Ti2N (P42/mnm), dissolved Mo, rich limits set by the pure elements or spontaneous vacancies, ignoring other compounds; PBEsol on r2SCAN geometries (remark: the same calculation in r2SCAN missed its lab check); equilibrium activation energy Q for diffusion via Ti vacancies in the Ti-rich limit, measured from its lowest-energy site: 7.11 eV; activation energy for Ti-vacancy-mediated diffusion at equilibrium under N-rich conditions, referenced to the most stable site: 4.90 eV
hexagonal Si<sub>3</sub>Ti<sub>5</sub> (P6<sub>3</sub>/mcm), Ag in solid solution, rich limits set by the pure elements or spontaneous vacancies, ignoring other compounds; optB86b-vdW on r2SCAN geometries (remark: the same calculation in r2SCAN missed its lab check); equilibrium activation energy Q for diffusion via Ti vacancies in the Ti-rich limit, measured from its lowest-energy site: 6.33 eV; activation energy for Ti-vacancy-mediated diffusion at equilibrium under Si-rich conditions, referenced to the most stable site: 4.05 eV
RuTi (Pm-3m), dissolved W, rich limits set by the pure elements or spontaneous vacancies, ignoring other compounds; optB86b-vdW on r2SCAN geometries (remark: the same calculation in r2SCAN missed its lab check); activation energy for Ti-vacancy-mediated diffusion at equilibrium under Ru-rich conditions, referenced to the most stable site: 5.31 eV; equilibrium activation energy Q for diffusion via Ti vacancies in the Ti-rich limit, measured from its lowest-energy site: 8.92 eV